Calculated properties

A Ga atom (neighbours O at 1.82, 1.84 and 1.88 Å; nearest metal Zn at 2.64 Å; 2.6 Å from the defect) with the most spin in its sphere at an O vacancy holding one H (charge 0; as H on metal; the missing O was bonded to 2 Ga and 2 Zn; nearest metals Ga at 1.8 Å, Zn at 1.8 Å, Zn at 2.5 Å, Ga at 2.6 Å and Zn at 3.3 Å) in a-InGaZnO (In:Ga:Zn = 1:1:4) was studied in LAK on r²SCAN geometries (remark: not checked against measurements; a learned potential made the glass; it may ionize in a larger cell; the isotropic part lacks core polarization; this form is never the stable one in HSE06), where its isotropic component of the ⁶⁹Ga hyperfine coupling tensor equals 1503 MHz, its principal ⁶⁹Ga hyperfine coupling constant of smallest magnitude equals 1434 MHz, its ⁶⁹Ga hyperfine principal value (intermediate in magnitude) equals 1436 MHz and its largest-magnitude principal value of the ⁶⁹Ga hyperfine tensor equals 1640 MHz.
The metal with the most spin at an O vacancy holding one H (charge 0; with one electron trapped on metals) in a-InGaZnO (In:Ga:Zn = 2:3:1) was studied in LAK on r²SCAN geometries (remark: not checked against measurements; a learned potential made the glass; the isotropic part lacks core polarization; such forms are almost never the stable ones; some sites may ionize in a larger cell; some sites have a separate and much higher structure than the next lower charge's), where its mean ⁶⁹Ga Fermi-contact hyperfine coupling across 13 sites where that is Ga equals 2194 MHz, its isotropic ⁶⁹Ga hyperfine coupling, lowest of 13 sites where that is Ga equals 927 MHz, its isotropic ⁶⁹Ga hyperfine coupling, highest of 13 sites where that is Ga equals 3603 MHz and its 1σ spread of ⁶⁹Ga A_iso over 13 sites where that metal is Ga equals 975 MHz.
Within LAK on r²SCAN geometries, a Ga atom (neighbours O at 1.82, 1.86 and 1.87 Å; nearest metal Ga at 2.80 Å; 1.78 Å from the defect) at an O vacancy with one H 3.6 Å away (charge 0; as H on metal; the missing O was bonded to 2 Ga and 1 Zn; the metals nearest to the vacant site are Ga at 1.6 Å, Ga at 1.8 Å, Zn at 2.1 Å, Ga at 3.2 Å and Ga at 3.3 Å) in a-Ga-Zn-O (cation ratio Ga:Zn = 2:1) (remark: not checked against measurements; a learned potential made the glass; the isotropic part lacks core polarization; this form is never the stable one in HSE06) is found to have an isotropic component of the ⁶⁹Ga hyperfine coupling tensor of 781 MHz, a principal ⁶⁹Ga hyperfine coupling constant of smallest magnitude of 725 MHz, a ⁶⁹Ga hyperfine principal value (intermediate in magnitude) of 727 MHz and a largest-magnitude principal value of the ⁶⁹Ga hyperfine tensor of 892 MHz.
Within LAK on r²SCAN geometries, a Ga atom (neighbours O at 1.80, 1.80 and 1.85 Å; nearest metal Ga at 3.18 Å; 1.88 Å from the defect) at an O vacancy with one H 3.7 Å away (charge 0; as H on metal; the missing O was bonded to 3 Ga; the metals nearest to the vacant site are Ga at 1.8 Å, Ga at 1.9 Å, In at 2.7 Å, Ga at 2.9 Å and Ga at 3.8 Å) in a-In-Ga-O (cation ratio In:Ga = 1:2) (remark: not checked against measurements; a learned potential made the glass; the isotropic part lacks core polarization; this form is never the stable one in HSE06) is found to have an isotropic component of the ⁶⁹Ga hyperfine coupling tensor of 250 MHz, a principal ⁶⁹Ga hyperfine coupling constant of smallest magnitude of 230 MHz, a ⁶⁹Ga hyperfine principal value (intermediate in magnitude) of 232 MHz and a largest-magnitude principal value of the ⁶⁹Ga hyperfine tensor of 288 MHz.